Calculated properties

Q: What does the study of a defect (r²SCAN, against HSE06's band edges, with one trapped carrier's self-interaction removed) give for Ge_Mo in MoCu₂O₄ [Fddd]?
A: The E_f(defect) at EF = (EV + EC)/2 for the most favorable chemical potentials is 1.45 eV.

Q: What does derived from r²SCAN+rVV10, and from the RPA on the lowest face (on RPBE's orbitals, with r²SCAN+rVV10's relaxation) give for Sr2Ca2P2O [I4/mmm]?
A: The RPA-based ideal brittle fracture toughness KG is 0.38 MPa √m.

Task: estimate the r²SCAN result for a (210)-oriented surface of AlW [Fd3̄m].
Answer: work function 4.25 eV

Task: estimate the r²SCAN result for Pd₅Se₂ [C2/c].
Answer: mass density 9.97 g/cm3, decomposition energy (negative if stable) 38 meV per atom, E_coh 3.85 eV per atom and density of states at the Fermi level 0.52 per eV per atom

Task: estimate the r²SCAN result for Ag6TlTe2 [P4/mmm].
Answer: mass density 8.55 g/cm3, decomposition energy (negative if stable) 35 meV per atom, E_coh 2.74 eV per atom and density of states at the Fermi level 0.17 per eV per atom

Task: estimate the the study of a defect (r²SCAN+rVV10, against HSE06's band edges) result for Cr_Sn in SnCd₂SiAs₄ [I4̄].
Answer: E_f(defect) at EF = (EV + EC)/2 for the most favorable chemical potentials 1.26 eV

Task: estimate the r²SCAN+rVV10 result for the (112) surface of TlPO4 [Cmcm].
Answer: depth of the conduction band minimum below the vacuum level in semilocal DFT 6.95 eV and ionisation potential from a semi-local functional 8.41 eV

Task: estimate the r²SCANh result for LuCuTe2 [P3m1].
Answer: net spin moment 0.00 Bohr magnetons per atom

Task: estimate the r²SCAN result for a (11̄0)-oriented surface of CuGd₃O₆ [P1̄].
Answer: γ_surf 0.91 J m-2

Q: What does RPBE give for a (111)-oriented surface of Ga₂RuNi [P4/mmm]?
A: The H adsorption energy (RPBE) is -0.42 eV.

Q: What does r²SCAN+rVV10 give for a (010)-oriented surface of ZnCdMg₂S₄ [Pmn2₁]?
A: The IP is 6.72 eV.

Task: estimate the r²SCAN result for the (100) surface of VCoGe [Pnma].
Answer: γ_surf 1.96 J m-2

Q: What does r²SCAN+rVV10 give for Zn₄Cd₁₁CaSe₁₆ [I4̄2m]?
A: The modulus of elasticity in shear is 15 GPa and the elastic modulus (E) is 42 GPa.

Q: What does r²SCAN give for NbTi₅C₃ [C2/m]?
A: The atomic volume is 13.5 Å³ per atom.

Q: What does r²SCAN+rVV10 give for neutral v_Te in TlGe₃SbTe₅ [Cm] (Te-rich)?
A: The defect formation enthalpy ΔHf is 1.30 eV.

Task: estimate the r²SCAN result for Ta₂HfN [P4/nmm].
Answer: ΔEf -0.91 eV per atom

Q: What does r²SCAN give for a (102)-oriented surface of GaIn₃Sb₄ [I4̄2m]?
A: The r2SCAN energy change on adsorption of CH₄ without dissociation is -0.09 eV.

Q: What does r²SCAN+rVV10 give for RbSnS4 [P21/c]?
A: The bulk elastic modulus is 23 GPa.

Task: estimate the r²SCAN+rVV10 result for stibioclaudetite (SbAsO3) [P21/c].
Answer: exfoliation energy without dispersion correction 8.3 meV/Å^2

Task: estimate the r²SCAN result for Ga₂Gd₃ [P4/mbm].
Answer: mass density 7.80 g/cm3, decomposition energy (negative if stable) 24 meV per atom, E_coh 4.11 eV per atom and density of states at the Fermi level 0.63 per eV per atom

Task: estimate the RPBE result for a (100)-oriented surface of Cu₃AsSe₄ [P4̄3m] (slab: large).
Answer: Cl adsorption energy (RPBE) 0.18 eV

Task: estimate the r²SCAN result for a (011)-oriented surface of MgPb₂Sr₃O₈ [Pm].
Answer: γ_surf 0.89 J m-2

Task: estimate the r²SCAN result for Al₂Pt₃Y [Imma].
Answer: atomic volume 17.4 Å³ per atom

Q: What does r²SCAN+rVV10 give for TiRb₂Te₂Se [P1̄]?
A: The atomic volume is 39.0 Å³ per atom.

Task: estimate the r²SCAN result for Mg4Mo2O9 [P-3c1].
Answer: atomic volume 10.4 Å³ per atom

Task: estimate the HSE result for V₂O₁₁Se₂ [P2₁/c].
Answer: computed band gap 3.99 eV

Task: estimate the r²SCAN result for Th₃SmN₄ [Pm3̄m].
Answer: atomic volume 17.0 Å³ per atom

Q: What does r²SCAN give for Sr3AsN [Pm-3m]?
A: The ΔEf is -1.07 eV per atom.

Task: estimate the r²SCAN+U+rVV10 result for CuSr₂F₆ [Cmce].
Answer: modulus of elasticity in shear 31 GPa and elastic modulus (E) 82 GPa

Task: estimate the r²SCAN result for PtAs₂ [Pa3̄].
Answer: modulus of elasticity in shear 99 GPa and elastic modulus (E) 245 GPa

Q: What does r²SCAN give for La3SbI3 [I4132]?
A: The mass density is 5.60 g/cm3, the decomposition energy (negative if stable) is -2 meV per atom, the E_coh is 4.14 eV per atom and the density of states at the Fermi level is 0.58 per eV per atom.

Q: What does r²SCAN, against HSE06's band edges give for Sᵢ in moganite (SiO₂)?
A: The EC − ED is 5.35 eV, the energy of the defect's acceptor level (E_VBM = 0) is 5.11 eV and the deepest defect level measured from the nearest band edge is 2.67 eV.